Computed values

Crystal; System; Method; Remark; Saddle-point energy relative to the isolated reactants [eV]; Activation energy from the adsorbed state [eV]; Change in transition-state energy due to the inhibitor (inhibited − uninhibited, most favorable site on each) [eV]; ΔE_rxn (separated reactants → adsorbed products) [eV]; Reaction energy to the fully separated products, referenced to the separated reactants [eV]
a-SiO2 (4.1 OH/nm²); "reaction O-H* + Hf(MeCp)2Me(OMe) → O-Hf(MeCp)2(OMe)* + CH4 (Hf(MeCp)2Me(OMe) = methoxo(methyl)bis(methylcyclopentadienyl)hafnium) at a full inhibitor layer of (dimethylamino)trimethylsilane (bound by SiMe3(NMe2) + H* → SiC3H9* + C2H7N; 2.8 per nm²), less one molecule per cell,, simulation cell cross-section 1.45 nm²"; rev-vdW-DF2//r²SCAN+rVV10; "not checked against measurements; one patch of a glass that a learned potential made; the slab has a lower form"; 0.56; 1.42; 1.28; -1.59; -1.47